Computed values

Formula & Symmetry & Theory & Average net Bader charge per Sr atom [e] & Average net Bader charge per Mn atom [e] & Average net Bader charge per Hf atom [e] & Average net Bader charge per N atom [e] \\
\hline
SrMnHf$_2$N$_4$ & #63 & DFT-r2SCAN & 1.46 & 1.14 & 2.33 & -1.81 \\